vacant O site near the junction of SiO2 with the (110) surface of Si (0.2 Å into the amorphous SiO2 from interface 1, at a site bonded to 2 Si) was studied in DFT-r2SCAN (remark: one site in one model; shallow levels aren't counted), where its charge state stable for all Fermi levels in the Si band gap equals 0.00 e.